## intermetallic Ca6PdPt2 [Immm]
r2SCAN meta-GGA results
resistivity times mean free path along worst axis: 40.2 ×10⁻¹⁶ Ω m²